r²SCAN gives MnGe2 [Pmmm, No. 47] a bulk modulus of 78 GPa.
r²SCAN gives Cr4FeNaS8 [F-43m, No. 216] a bulk modulus of 79 GPa.
r²SCAN predicts that Mn2Ti [R-3m, No. 166] has a bulk modulus of 69 GPa.
r²SCAN gives HgCuNa4O3 [P4/mmm, No. 123] a bulk modulus of 56 GPa.
r2SCAN+rVV10 gives SbAs3Te6 [P21/m] a bulk modulus of 25 GPa.
r²SCAN predicts that WIr3O8 [Immm, No. 71] has a bulk modulus of 285 GPa.
r2SCAN+U gives Sc2MnO4 [Fd-3m, No. 227] a bulk modulus of 157 GPa.
GGA-PBEsol gives VNb3TiTe2Se6 [P63/mmc, No. 194] a bulk modulus of 80 GPa.